DFT results

According to hybrid DFT (HSE06), hexagonal BrF2Rb [P6_3/mmc] has a cell length a of 4.592 Å, a c-axis lattice parameter of 12.24 Å, a theoretical density of 3.020 g/cm³, a nearest-neighbor distance averaged over all atoms of 2.188 Å, a shortest Br–neighbor distance in the first coordination shell of 1.960 Å and a maximum first-shell Br–neighbour separation r_max of 1.960 Å.